crystal; symmetry; functional; result
Y₂Au₃Si; Cm, no. 8; DFT-r2SCAN; V/N 20.6 Å^3/atom
FeC₂N₄H₂; Pnnm, no. 58; DFT-r2SCAN; "maximum spin polarization of the current over all directions 0.0 %; maximum altermagnetic spin splitting 0.00 eV; average altermagnetic (AM) splitting of opposite-spin bands 0.000 eV; altermagnetic (AM) stabilisation energy ΔE = min(E_non-AM) − min(EAM) 0.0 meV per magnetic atom"